dimagnesium titanate (Mg2TiO4) (P4122), (103) facet
functional: r²SCAN
remark: may be polar
surface energy σ: 1.57 J/m^2

hexagonal tungsten monocarbide (P-6m2), dilute Pd impurity
functional: r²SCAN
E_sol(Pd_W): 3.41 eV
W-site substitutional solution enthalpy of Pd at solute saturation: 3.49 eV
misfit volume of substitutional palladium on the tungsten sublattice: 0.8 Å³
binding energy between a vacancy and substitutional palladium on the tungsten site: 1.23 eV

ScTeSe (P-1)
functional: HSE06
calculated minimum vertical gap between the valence and conduction bands: 0.58 eV

CaWN3 (C2/m)
functional: r²SCAN
calculated energy gap: 0.84 eV